Simulation summary

Within RPBE//rev-vdW-DF2, the splitting of surface-bound HF into fluorine and hydrogen adatoms on the (0001) face of ruthenium already carrying 3.9 CO per square nanometer (1.02 nm² cell) (remark: any barrier to entering the layer is left out) is found to have a saddle-point energy with respect to the gaseous reactant of 0.58 eV. The initial uptake of HfCl4 after the inhibitor 3-hexyne (100 Pa; a layer with a one-molecule gap in each cell wherever it stays) on bare Cu(111) versus AlN(0001), with NH2 on three in four of the top Al atoms and NH3 on the rest (precursor at 10 Pa) was studied in transition-state theory on rev-vdW-DF2//r2SCAN+rVV10 (no better than guessing on published processes) (remark: this method missed its lab check on sticking probabilities; first steps on ideal surfaces, not a film's selectivity; the limits are for a further step that takes 1 s or no time; this approach missed its lab check on selectivity), where its log10 uptake-rate ratio, Cu(111) over AlN, at 150 °C (lower bound) equals -8.0, its log10 uptake-rate ratio, Cu(111) over AlN, at 350 °C (lower bound) equals -8.9, its upper estimate of log10 of the uptake rate on Cu(111) relative to AlN at 150 °C equals 0.8 and its upper estimate of log10 of the uptake rate on Cu(111) relative to AlN at 350 °C equals 2.1.